Calculated properties

Task: estimate the r²SCAN result for monoclinic Au7La3Si4 (C2/m).
Answer: DOS at the Fermi level (SOC included) 0.36 per eV per atom